{"compound": "orthorhombic Hg1 S2 Se2 Zn3", "space_group": "Pmm2", "method": "LDA", "formation enthalpy [eV per atom]": -0.65}